Compound	Case	Functional	Remark	net Rh gain per ALD cycle at a substrate temperature of 400 °C [atoms/nm²]
thermal ALD cycle RhCl3/purge/O2/purge/NH3/purge for Rh growth on Rh(111)	doses: 10 Pa for 2 s then 100 Pa for 10 s then 100 Pa for 10 s, with 5 s purges	a mean-field microkinetic model on r2SCAN+rVV10//rev-vdW-DF2 (worse than guessing on published processes)	this model missed its lab check; the slab's lower magnetic state isn't used; unlimited, CVD-like growth from an endless supply of gas, with solid Rh2O3 favoured	5.7